Simulation summary

We ran hybrid DFT (HSE06) on GaBeB3O7 [#11] and found that its calculated VBM–CBM gap is 6.80 eV.
When Al4Mg5Na2P8 [#1] is calculated with DFT (r2SCAN), the enthalpy of formation is -0.72 eV atom⁻¹.
When ThMgGe3O9 [#148] is calculated with DFT (r2SCAN), the ε_elec from r2SCAN is 3.73.
We ran DFT (r2SCAN) on Mg2ReN3 [C2/m] and found that its V/N is 9.9 Å3/atom.